DFT results

[DFT-r2SCAN] Fe4Ir2GaSi [P-4m2]: net magnetic moment = 1.36 μB/atom